Task: estimate the LDA result for La3In in No. 194.
Answer: formation energy -0.3 eV atom⁻¹

Q: What does r2SCAN give for Pt4Si in P4/nmm?
A: The formation energy is -0.5 eV atom⁻¹.

Q: What does r2SCAN give for inverse perovskite La3SnN?
A: The formation energy is -1.1 eV atom⁻¹.

Task: estimate the r2SCAN result for WH2 in No. 225.
Answer: formation energy 0.3 eV atom⁻¹

Q: What does PBEsol give for A15 trichromium silicide?
A: The formation energy is -0.4 eV atom⁻¹.
In the lab, it shows a formation enthalpy of -33.7 kcal/mol (cubic).

Task: estimate the HSE06 result for KTlO2 in No. 166.
Answer: formation energy -1.0 eV atom⁻¹

Q: What does r2SCAN give for tripotassium hexafluorogallate (K3GaF6) in No. 225?
A: The formation energy is -3.0 eV atom⁻¹.

Q: What does r2SCAN give for Na2Zn(CO3)2 in No. 148?
A: The formation energy is -1.7 eV atom⁻¹.

Q: What does r²SCAN+D4 give for ScOBr in C2/m?
A: The formation energy is -3.1 eV atom⁻¹.

Q: What does HSE06 give for Li2PbO3 in C2/c?
A: The formation energy is -1.4 eV atom⁻¹.

Task: estimate the r²SCAN+rVV10 result for RbPbI3 in Cmcm.
Answer: formation energy -1.1 eV atom⁻¹

Q: What does r2SCAN give for YPd2Al in No. 225?
A: The formation energy is -0.9 eV atom⁻¹.